DFT results

formula; space group; system; functional; result
Nb5Si3; I4/mcm; +3% uniaxial strain along [100]; PET-OMAD-S (machine-learned potential); "strain-induced change in total energy 11.80 meV per atom; stress along the uniaxial loading direction (positive for tension) 7.925 GPa"
Ti4Mn2Rh4Au2Al3Ga; Fmm2; -3% uniaxial strain along [010]; HSEsol; electronic DOS in a window of about ±0.4 eV centered on the Fermi energy 0.271 states/eV per atom
V3Se; I-42m, No. 121; +4.5% uniaxial strain along [001]; HSE06 hybrid DFT; electronic DOS in a window of about ±0.4 eV centered on the Fermi energy 0.525 states/eV per atom
MoAg; Pm-3m, No. 221; -; EAM (force field); V/N 16 Å3/atom
MgHfN2; P3m1; -0.5% biaxial strain in the (11-20) plane; r2SCAN meta-GGA; V/N 12 Å3/atom
La2S2HF; P-6m2, No. 187; on the lattice of La2Se2HF; DD-r2SCANH; computed VBM–CBM gap 3.6 eV
CoCN2; P63/mmc; -; r2SCAN meta-GGA; "electronic DOS in a window of about ±0.2 eV centered on the Fermi energy 0.336 states/eV per atom; modulus of rigidity (Hill average) 74.70 GPa; Young's modulus (Voigt–Reuss–Hill average) 196.4 GPa; elastic modulus C11 232.7 GPa; elastic modulus C12 83.69 GPa; elastic modulus C13 136.2 GPa"
NpSi; P2_1/m, No. 11; -; HSE06 hybrid DFT; computed VBM–CBM gap 0.0 eV
C16H4Cl4N4; P-1, No. 2; at 2 GPa; SG4; average electron effective mass 2.16 mₑ
LuPdAl; Pnma, No. 62; -1.5% uniaxial strain along [001]; DFT (PBEsol); V/N 18 Å3/atom
TaGeSe2; P6_3/mmc, No. 194; -; BEEF-vdW; enthalpy of formation -0.4 eV/atom
Y3CoZn2; P4/mmm; at 2 GPa; r2SCAN meta-GGA; net magnetization 0.1 μB/atom